First-principles data

[r²SCAN with HSE06 band edges] Ni3Si on GaAs(110) (remark: this method failed its lab check): electron barrier = 0.55 eV, hole barrier = 0.67 eV
[r²SCAN+rVV10] tetragonal SnO₂(101)/zircon-type ZrSiO₄(110) junction: work of separation = 2.14 J/m², shortest distance across = 1.63 Å, interface dipole = -0.58 eV